* orthorhombic ordered Ga₀.₅Al₀.₅P₀.₅Sb₀.₅ (P222₁, orthorhombic): DFT-LDA E_f -0.3 eV per atom
* monoclinic AgInSeS (Pm, monoclinic): r2SCAN meta-GGA E_f -0.5 eV per atom
* orthorhombic ordered LaPdZn₀.₅Hg₀.₅Ga₂ (C222, orthorhombic): PET-OMat-S (machine-learned potential) E_f -0.6 eV per atom
* trigonal Sr₃SSe₂ (P3̄m1, trigonal): DFT (PBEsol) E_f -2.1 eV per atom